| crystal | symmetry | system | method | remark | result |
|---|---|---|---|---|---|
| HgC4N2H4Br2 | C2/m | electrons | r²SCAN + spin-orbit coupling | - | Seebeck coefficient at 300 K and a carrier concentration of 1e+18 cm⁻³ -564 uV/K; Seebeck coefficient at 300 K and a carrier concentration of 1e+19 cm⁻³ -367 uV/K; Seebeck coefficient at 300 K and a carrier concentration of 1e+20 cm⁻³ -181 uV/K; Seebeck coefficient at 300 K and a carrier concentration of 1e+21 cm⁻³ -52 uV/K |
| zinc vanadium oxide (ZnV2O6) | P-1 | holes | r²SCAN + spin-orbit coupling | - | Seebeck coefficient at 300 K and a carrier concentration of 1e+18 cm⁻³ 708 uV/K; Seebeck coefficient at 300 K and a carrier concentration of 1e+19 cm⁻³ 510 uV/K; Seebeck coefficient at 300 K and a carrier concentration of 1e+20 cm⁻³ 315 uV/K; Seebeck coefficient at 300 K and a carrier concentration of 1e+21 cm⁻³ 139 uV/K |
| cesium zinc chloride (Cs3ZnCl5) | I4/mcm | electrons | HSE06 + spin-orbit coupling | - | Seebeck coefficient at 300 K and a carrier concentration of 1e+18 cm⁻³ -382 uV/K; Seebeck coefficient at 300 K and a carrier concentration of 1e+19 cm⁻³ -194 uV/K; Seebeck coefficient at 300 K and a carrier concentration of 1e+20 cm⁻³ -59 uV/K |
| magnesium cadmium sulfide (MgCdS2) | P-4m2 | holes | HSE06 + spin-orbit coupling | - | Seebeck coefficient at 300 K and a carrier concentration of 1e+18 cm⁻³ 588 uV/K; Seebeck coefficient at 300 K and a carrier concentration of 1e+19 cm⁻³ 393 uV/K; Seebeck coefficient at 300 K and a carrier concentration of 1e+20 cm⁻³ 214 uV/K; Seebeck coefficient at 300 K and a carrier concentration of 1e+21 cm⁻³ 90 uV/K |
| rubidium zinc phosphide (RbZn4P3) | P4/mmm | holes | HSE06 + spin-orbit coupling | - | Seebeck coefficient at 300 K and a carrier concentration of 1e+18 cm⁻³ 582 uV/K; Seebeck coefficient at 300 K and a carrier concentration of 1e+19 cm⁻³ 385 uV/K; Seebeck coefficient at 300 K and a carrier concentration of 1e+20 cm⁻³ 197 uV/K; Seebeck coefficient at 300 K and a carrier concentration of 1e+21 cm⁻³ 54 uV/K |
| barium aluminum oxide (Ba3Al4O9) | P-1 | holes | r²SCAN + spin-orbit coupling | The holes are so heavy that they may hop rather than move in bands, which the calculation assumes | Seebeck coefficient at 300 K and a carrier concentration of 1e+18 cm⁻³ 714 uV/K; Seebeck coefficient at 300 K and a carrier concentration of 1e+19 cm⁻³ 516 uV/K; Seebeck coefficient at 300 K and a carrier concentration of 1e+20 cm⁻³ 317 uV/K; Seebeck coefficient at 300 K and a carrier concentration of 1e+21 cm⁻³ 115 uV/K |
| C2H4N8O2Rb2 | P2_1/c | electrons | HSE06 + spin-orbit coupling | The electrons are so heavy that they may hop rather than move in bands, which the calculation assumes | Seebeck coefficient at 300 K and a carrier concentration of 1e+18 cm⁻³ -687 uV/K; Seebeck coefficient at 300 K and a carrier concentration of 1e+19 cm⁻³ -489 uV/K; Seebeck coefficient at 300 K and a carrier concentration of 1e+20 cm⁻³ -293 uV/K; Seebeck coefficient at 300 K and a carrier concentration of 1e+21 cm⁻³ -107 uV/K |
| γ-BaAlF5 | - | electrons | HSE06 + spin-orbit coupling | - | Seebeck coefficient at 300 K and a carrier concentration of 1e+18 cm⁻³ -404 uV/K; Seebeck coefficient at 300 K and a carrier concentration of 1e+19 cm⁻³ -214 uV/K; Seebeck coefficient at 300 K and a carrier concentration of 1e+20 cm⁻³ -68 uV/K |